{"formula": "Tl2CuHgI6", "sg": "C2/m", "xc": "r2SCAN+rVV10", "formation energy per atom [eV/atom]": -0.40}
{"formula": "ScTi3", "sg": "Pmm2", "xc": "r²SCAN", "mean Sc Bader volume [Å³]": 13.4, "mean Ti Bader volume [Å³]": 20.7}
{"formula": "KCuPuCl₆", "sg": "P1̄", "xc": "r2SCAN+U+rVV10", "μ_0M_s [T]": 0.18, "spin polarization at the Fermi level [%]": 100}
{"formula": "LiGeTaO₅", "sg": "C2/c", "xc": "r²SCAN", "size of the Ge NMR quadrupolar coupling C_Q [MHz]": 13.1, "frequency of the uppermost Ge NQR line [MHz]": 2.12, "main component V_zz of the EFG tensor at Ta [×10²¹ V/m²]": -14.0, "electric field gradient asymmetry η at the tantalum nucleus": 0.37, "size of the Ta NMR quadrupolar coupling C_Q [MHz]": 1072, "frequency of the uppermost Ta NQR line [MHz]": 226}
{"formula": "TlNiAsBr₆", "sg": "P312", "xc": "HSE", "max. abs. magnetic moment per Ni atom (within atomic spheres) [μ_B]": 1.65}
{"formula": "Ba(SeH)I", "sg": "C2/m", "xc": "r2SCAN+rVV10", "m_e* (3° from [001]) [m_e]": 0.68, "electron m* (∥ b) [m_e]": 0.87, "electron eff. mass (3° off the (100) normal) [m_e]": 1.6}
{"formula": "NiPt", "sg": "P1", "xc": "r²SCAN", "plasma frequency [eV]": 4.31, "rms Fermi velocity ⟨v_F²⟩^(1/2) [×10⁵ m/s]": 3.38, "λ × ρ_0 [×10⁻¹⁶ Ω m²]": 11.6, "smallest principal plasma frequency [eV]": 4.02, "largest principal plasma frequency [eV]": 4.49, "best-axis ρλ [×10⁻¹⁶ Ω m²]": 10.9}
{"formula": "C9H11ClN6O2", "sg": "P21", "xc": "r2SCAN+rVV10", "d_NN(C–H) [Å]": 1.08, "d_NN(C–O) [Å]": 1.21, "nearest-neighbour N–N distance [Å]": 1.26, "d_NN(C–N) [Å]": 1.32, "d_NN(C–Cl) [Å]": 1.81}